Simulation summary

ordered Hf1.5Zr0.5Pd (space group P4mm)
functional: DFT-PBEsol
lowest zone-center optical phonon frequency (negative if imaginary): 62.73 cm^-1
phonon-limited in-plane resistivity ρ_ab at 300 K: 16.65 micro-ohm cm
c-axis electron-phonon resistivity at 300 K: 23.06 micro-ohm cm
EPC constant λ: 0.348
mean free path l_e of conduction electrons at 300 K: 8.301 nm